A neutral Be atom on Ga's site in clean GaP(110) (1.25 nm² cell) was studied in r²SCAN+rVV10, where its mean Be–host bond length with Be in the top atomic layer equals 2.13 Å, its average beryllium–host bond length (beryllium in the second atomic layer) equals 2.21 Å, its avg. Be-host bond length (Be in atomic layer 3) equals 2.21 Å, its average Be–host bond length in the fourth layer equals 2.21 Å and its average bond length between a Be atom in the sixth atomic layer and its host neighbors equals 2.21 Å.